DFT results

formula; system; theory; remark; result
freestanding (100)-oriented tetragonal Hf0.5Zr0.5O2 (P42/nmc) thin film with a thickness of 8 cation layers; indexed on a 3.6 × 3.6 × 5.2 Å cell, Hf and Zr in alternate planes, with 5 H2O taken up on each face per 37 Å² cell; one-shot HSE06 on r2SCAN+rVV10 orbitals and geometries; "not checked against measurements; some molecules are loosely bound and turn easily; sensitive to the arrangement of H; the k-mesh can miss a band edge"; "ionisation energy (face with the higher vacuum level) 6.87 eV; ionisation energy (face with the lower vacuum level) 6.20 eV; electron affinity (face with the higher vacuum level) 1.22 eV; electron affinity (face with the lower vacuum level) 0.56 eV; computed band gap (counting any surface states) 5.6 eV"
a free-standing (010) film of 6 cation layers cut from monoclinic (P21/c) HfO2; with 2 HCl taken up on each face per 26 Å² cell; r2SCAN+rVV10; "not checked against measurements; sensitive to the arrangement of H; the k-mesh can miss a band edge"; "ionisation energy (mean of both faces) 7.86 eV; electron affinity (mean of both faces) 3.86 eV; computed band gap (counting any surface states) 4.0 eV"
freestanding (101)-oriented tetragonal ZrO2 (P42/nmc) thin film with a thickness of 3 cation layers; indexed on a 3.6 × 3.6 × 5.2 Å cell, bare; r2SCAN+rVV10; "not checked against measurements; the k-mesh can miss a band edge"; "ionisation energy (mean of both faces) 7.16 eV; electron affinity (mean of both faces) 2.90 eV; computed band gap (counting any surface states) 4.3 eV"